Mg₂YPd₃ (space group P4/mmm); PET-MAD-S 1.6 (machine-learned potential); energy of formation -0.8 eV/atom